Calculated properties

r²SCAN+rVV10//rev-vdW-DF2 gives a layer of adsorbed C2H5C5H4 on a Ru(10-15) slab (periodic surface cell of 1.69 square nanometres) (remark: not checked against measurements) an average formation energy per adsorbate with respect to CH4 and H2 gases, 0.6 adsorbates/nm² of 4.96 eV, an average formation energy per adsorbate with respect to CH4 and H2 gases, 1.2 adsorbates/nm² of 4.96 eV, an average formation energy per adsorbate with respect to CH4 and H2 gases, 1.8 adsorbates/nm² of 5.01 eV, an average formation energy per adsorbate with respect to CH4 and H2 gases, 2.4 adsorbates/nm² of 5.04 eV, an average formation energy per adsorbate with respect to CH4 and H2 gases, 3.0 adsorbates/nm² of 5.59 eV and an average formation energy per adsorbate with respect to CH4 and H2 gases, 4.1 adsorbates/nm² of 6.36 eV.

rev-vdW-DF2 predicts that the (CH3)3CN adlayer on the Mo/N-terminated β-Mo2N(001) surface (periodic surface cell of 1.62 square nanometres) (remark: not checked against measurements; a forced packing, past saturation) has an average formation energy per adsorbate at a coverage of 4.3 nm⁻², relative to gas-phase CH4, NH3 and H2 of 2.33 eV.

RPBE//rev-vdW-DF2 predicts that atomic Cl adsorbed on Si-terminated IrSi(011) (axes b < a < c) (periodic surface cell of 1.57 square nanometres) (remark: not checked against measurements; the surface itself rearranges) has an average formation energy per adsorbate at a coverage of 11.4 nm⁻², relative to gas-phase Cl2 of -0.96 eV.

RPBE//rev-vdW-DF2 predicts that an adlayer of MoCp on Si-terminated hexagonal MoSi2(10-11) (periodic surface cell of 1.07 square nanometres) (remark: not checked against measurements; the surface itself rearranges; at best metastable in rev-vdW-DF2) has a mean formation energy per adsorbate at 3.7 per nm², against Mo(s), CH4(g) and H2(g) of 6.29 eV.

RPBE//rev-vdW-DF2 gives atomic chlorine overlayer on the molybdenum (111) surface (periodic surface cell of 1.2 square nanometres) an average formation energy per adsorbate at a coverage of 0.8 nm⁻², relative to gas-phase Cl2 of -2.61 eV, an average formation energy per adsorbate at a coverage of 3.3 nm⁻², relative to gas-phase Cl2 of -2.69 eV, an average formation energy per adsorbate at a coverage of 5.8 nm⁻², relative to gas-phase Cl2 of -2.70 eV, an average formation energy per adsorbate at a coverage of 6.7 nm⁻², relative to gas-phase Cl2 of -2.62 eV, an average formation energy per adsorbate at a coverage of 7.5 nm⁻², relative to gas-phase Cl2 of -2.50 eV and an average formation energy per adsorbate at a coverage of 9.2 nm⁻², relative to gas-phase Cl2 of -2.18 eV.

rev-vdW-DF2 gives an adsorbate layer of CN on CoSi2(111) with Si termination (periodic surface cell of 1.12 square nanometres) (remark: not checked against measurements) an average formation energy per adsorbate at a coverage of 0.9 nm⁻², relative to gas-phase CH4, NH3 and H2 of 2.51 eV, an average formation energy per adsorbate at a coverage of 3.6 nm⁻², relative to gas-phase CH4, NH3 and H2 of 2.51 eV, an average formation energy per adsorbate at a coverage of 5.4 nm⁻², relative to gas-phase CH4, NH3 and H2 of 2.51 eV, an average formation energy per adsorbate at a coverage of 8.1 nm⁻², relative to gas-phase CH4, NH3 and H2 of 2.55 eV and an average formation energy per adsorbate at a coverage of 9.0 nm⁻², relative to gas-phase CH4, NH3 and H2 of 2.68 eV.

r²SCAN+rVV10//rev-vdW-DF2 predicts that an adsorbate layer of SiH3 on NbSi2(10-12) with Si termination (periodic surface cell of 1.53 square nanometres) (remark: not checked against measurements; at best metastable in rev-vdW-DF2; lies above a mixture of thinner and denser layers in rev-vdW-DF2) has an average formation energy per adsorbate with respect to SiH4 and H2 gases, 9.1 adsorbates/nm² of -0.20 eV.

optB88-vdW//rev-vdW-DF2 gives an adlayer of SiH on Si/Ti-terminated C54-TiSi2(131) (axes a < b < c) (1.11 nm² cell) (remark: not checked against measurements) an average formation energy per adsorbate with respect to SiH4 and H2 gases, 0.9 adsorbates/nm² of -0.89 eV, an average formation energy per adsorbate with respect to SiH4 and H2 gases, 2.7 adsorbates/nm² of -0.81 eV, an average formation energy per adsorbate with respect to SiH4 and H2 gases, 5.4 adsorbates/nm² of -0.60 eV, an average formation energy per adsorbate with respect to SiH4 and H2 gases, 8.1 adsorbates/nm² of -0.50 eV, an average formation energy per adsorbate with respect to SiH4 and H2 gases, 13.6 adsorbates/nm² of -0.20 eV and an average formation energy per adsorbate with respect to SiH4 and H2 gases, 16.3 adsorbates/nm² of 0.05 eV.